[r2SCAN+rVV10] amorphous Al₃O₃N network, one Kr atom, at one cell's bottleneck, in a ring of 5 Al, 2 N and 3 O atoms, centred 1.84 Å from the nearest atom of the undisturbed glass, closest contact Kr to N 2.47 Å (remark: a learned potential made the glass; bonds of the glass change; a lower path may be missing): site-to-site jump distance across the barrier = 3.3 Å, largest net atomic displacement in the glass network on barrier crossing = 0.9 Å, single-hop migration barrier from the shallower site (coarser settings) = 1.14 eV, barrier height of that single hop above the lower of its two minima, at coarser numerical settings = 1.95 eV
[PBEsol ΔSCF on r2SCAN+rVV10 geometries] bare (010) surface of NiSi (space group Pnma, b < a and b < c), C atom (bonded to 3 H and C; 2.9 Å above the adsorbate-free surface's top heavy atom; one of 2 alike) of intact adsorbed SiH2(NEt2)2, adsorbed at a surface density of 0.44 × 10¹⁴ per cm² (remark: not checked against measurements; the thin slab distorts; the surface is metastable, as it has a lower form): core-level C 1s binding-energy shift (relative to C bonded to 3 H and C in gaseous SiH2(NEt2)2, after adding the adsorbate-free surface's work function) = -0.58 eV